First-principles data

formula, space group, functional, calculated onset above band gap [eV], onset of direct absorption at 10 per μm [eV], direct absorption at 589 nm [per μm], efficiency of an ideal solar cell 0.5 μm thick by direct absorption [%]
Mn3TeO8, C2/m, r2SCAN+U+rVV10 shifted to the HSE06 gap, 0.14, 2.85, 0.00, 15.0